Simulation summary

SnSeS (space group P2/m) by HSE06 (remark: doubtful: it includes the strain energy of another functional's geometry) -> energy of mixing from SnSe2 and SnS2 in the R-3m structure 6.627 meV/atom